DFT results

At the r²SCAN+rVV10 level, (100)-oriented t-ZrO2 (P42/nmc) between two molybdenum (110) electrodes shorted together (8 cation planes thick, clamped to the polar phase's lattice, pseudocubic indices, fourfold axis in the plane along the polar phase's long axis, bcc Mo strained to fit the film, abrupt single-domain model, planes counted from an interface, mean of both sides) (remark: not checked against measurements) shows a mean cation Bader charge in cation plane 1 of 2.34 e, a mean cation Bader charge in cation plane 2 of 2.67 e, a mean cation Bader charge in cation plane 3 of 2.68 e and a mean cation Bader charge in cation plane 4 of 2.68 e.